low-density amorphous InGaZnO4 (4.75 g/cm³), O atom (bonded to 2 Ga and 1 Zn; 2.83 Å from the defect) at interstitial H (charge -1; as H on metal; nearest metals In at 1.8 Å, Ga at 2.8 Å, In at 3.1 Å, In at 3.1 Å and Zn at 3.2 Å) by r2SCAN meta-GGA (remark: such values missed their lab check; a learned potential made the glass; usually not the lowest form at this charge) -> quadrupole coupling C_Q of ¹⁷O 5.49 MHz, field-gradient asymmetry η 0.62